| Formula | Space group | System | experiment | Functional | Result |
|---|---|---|---|---|---|
| Gd2SCl4 | C2/c | - | - | HSE06 | computed band-gap energy 4.68 eV |
| perovskite ScYO3 | - | - | density 4.931 g/cm³ (perovskite, from unit-cell volume) | r2SCAN | density ρ 4.93 g/cm^3; signed distance to the hull of all other phases (positive above) 15 meV per atom; cohesive energy (E_coh) 7.19 eV/atom |
| MnRh4Ge2 | R-3m | - | - | r2SCAN | E_f -0.53 eV/atom |
| Heusler SnTiCo2 | - | j: 0.4, double counting: fixed, bands: pbesol, kelvin: 600 | - | PBEsol+DMFT at 600 K with J = 0.4 eV and a fixed double counting | smaller of the magnetic-ion shares of the valence and conduction band edge states in DMFT, taken as 0 when no gap exists or a wide band sets it 0.00 % |